Computed values

According to ωB97M-V/C-PCM//B3LYP-D4, the aqueous cleavage of the In-N bond of In(OH)2(H2O)-NHIn(OH)2(H2O) (a cluster model of InN) by H2O2 (keeping its O-O bond) (3 further explicit waters, etchant at 1 mol/L, a path on which the metal first binds the new group) (remark: this method missed its lab check; includes the metal's uptake of water; the metal may hold too few waters; forms with a further bridge, which can be much lower, were left out) has a free energy of the pre-reaction complex with respect to the isolated reactants at 25 °C of -45.6 kJ mol⁻¹, a ΔG_TS1 referenced to the separate reactants (In–O bond making and H transfer, T = 25 °C) of -11.7 kJ mol⁻¹, a ΔG(INT) relative to isolated reactants (bond unbroken, new metal-bound group other than H₂O, T = 25 °C) of -46.3 kJ mol⁻¹, a Gibbs free energy change ΔG on going from the separated reactants to the second TS (In–N scission) at 25 °C of 29.9 kJ mol⁻¹ and a relative free energy of the product complex (PC) at 25 °C, with the sum of the isolated reactants set to zero of -35.5 kJ mol⁻¹. According to ωB97M-V/C-PCM//B3LYP-D4, H₂F₃⁻-mediated Si–Ge bond scission in the SiGe model cluster SiH₂(GeH₃)-GeH₃ in water (explicit solvation by 3 further H2O, 1 mol dm⁻³ etchant, by an associative mechanism) (remark: this method missed its lab check) has a free energy of the pre-reaction complex with respect to the isolated reactants at 25 °C of 41.0 kJ mol⁻¹, a Gibbs free energy of the first transition state (Si-F bond formation and 2 H transfers) relative to the separated reactants at 25 °C of 77.0 kJ mol⁻¹, a ΔG for forming the first intermediate, an adduct, from the separate reactants at 25 °C of 62.4 kJ mol⁻¹, a ΔG of the second intermediate vs. separated reactants (bond broken, new group bound to the center, 25 °C) of 85.8 kJ mol⁻¹, a free energy of the third transition state (4 hydrogen transfers) relative to the isolated reactants at 25 °C of 93.2 kJ mol⁻¹ and a relative free energy of the product complex (PC) at 25 °C, with the sum of the isolated reactants set to zero of -41.9 kJ mol⁻¹.